Simulation summary

According to HSE06 ΔSCF on r2SCAN+rVV10 geometries, a surface Al atom (bonded to 5 O; 1.4 Å below the surface's top heavy atom) of amorphous Al2O3 with 7.2 OH per nm² (remark: one small patch, and a learned potential made the glass; the surface is metastable, as it has a lower form) has an Al 2p3/2 binding energy shift relative to the substrate peak of 0.22 eV.